1. TeO3 (tellurium trioxide) in R-3c, No. 167, Ru_Te defect, 1 in 8: r²SCAN a 4.926 angstrom, cell parameter along the c axis 13.06 angstrom, mean dopant–neighbour distance over the 6 closest atoms 1.905 angstrom, relative change in mean atomic volume -0.449 %
2. Zr3AgZn2 in P4/mmm, No. 123, Hf_Zr defect (13-fold site), 1 in 12: GGA-PBEsol (remark: doubtful: the k-mesh, or the interpolation on it, may be too coarse) a 3.122 angstrom, cell parameter along the c axis 11.23 angstrom
3. SrPd3CuB in P6/mmm, No. 191, Ag_Pd defect, 1 in 18: r²SCAN a 5.570 angstrom, cell parameter along the c axis 7.216 angstrom, mean dopant–neighbour distance over the 2 closest atoms 2.373 angstrom, relative change in mean atomic volume 0.651 %
4. BaAg2Al in P63/mmc, No. 194: r²SCAN a 4.630 angstrom, cell parameter along the c axis 11.59 angstrom
5. MgV2O4 in I41/amd, Pd substituting for V, 1 in 8: r²SCAN a 5.880 angstrom, cell parameter along the c axis 8.699 angstrom, mean dopant–neighbour distance over the 6 closest atoms 2.274 angstrom
6. FrNa2AsS4 in I-42m, No. 121, P_S defect, 1 in 16: HSE a 7.246 angstrom, cell parameter along the c axis 9.047 angstrom, mean shortest interatomic distance from the doping site 2.256 angstrom, relative change in mean atomic volume 0.710 %
7. LiIrSn4 in Fmmm, No. 69, Cu_Li defect, 1 in 4: r²SCAN a 9.356 angstrom, unit-cell edge length b 9.363 angstrom, cell parameter along the c axis 11.35 angstrom, mean dopant–neighbour distance over the 10 closest atoms 2.888 angstrom, relative change in mean atomic volume -0.597 %
8. Pd6CoAl2 in Fmmm, No. 69: r²SCAN (remark: doubtful: the run may have ended in a false, metastable or unconverged electronic or spin state) a 4.053 angstrom, unit-cell edge length b 10.35 angstrom, cell parameter along the c axis 12.20 angstrom
9. α-antimony(III) telluride, Bi_Sb defect, 1 in 14: r2SCAN+rVV10 a 4.299 angstrom, cell parameter along the c axis 31.02 angstrom, mean dopant–neighbour distance over the 6 closest atoms 3.145 angstrom, relative change in mean atomic volume 0.516 %
10. Pb2SSe in P4/mmm, No. 123: r²SCAN a 4.301 angstrom, cell parameter along the c axis 6.078 angstrom
11. Mg2Cd2S3Se in P4/mmm, No. 123: GGA-PBEsol a 5.372 angstrom, cell parameter along the c axis 5.383 angstrom, ρ 4.796 g/cc, mean distance to the closest neighbouring atom 2.686 angstrom, average distance between Cd and its 6 nearest neighbours 2.688 angstrom
12. Sr3MgIn2 in P4/mmm, No. 123: r²SCAN a 4.128 angstrom, cell parameter along the c axis 12.15 angstrom, ρ 4.143 g/cc, mean distance to the closest neighbouring atom 3.531 angstrom, shortest interatomic distance 3.509 angstrom